Within PET-OMAD-S (machine-learned potential), a v_{Sc}^{0} center in ScTiCu4Al2 (P4/mmm, #123) (relative to the pure elements, supercell of 32 atoms) is found to have a formation energy E_f of 2.41 eV. A Co_{Ni} center in Sr2NiSi3 (Pmm2, #25) (sublattice concentration 1/4) was studied in r2SCAN, where its a-axis lattice constant equals 3.938 Å, its b-axis lattice constant equals 4.732 Å, its lattice parameter c equals 7.136 Å, its mean distance between the dopant and its 3 nearest neighbours equals 2.230 Å and its relative change in volume per atom equals -0.041 %. A (10-10) film of Mg6La2Ge3 (about 7 Å thick (on the ordered crystal's own axes)) was studied in v2-sregTM, where its density of states within about 0.2 eV of the Fermi energy equals 0.363 states/eV per atom. a (010)-oriented AgGeSiP3 surface (Cm, #8) (3.8-Å-thick slab) was studied in HSE06, where its calculated band gap Eg equals 1.50 eV.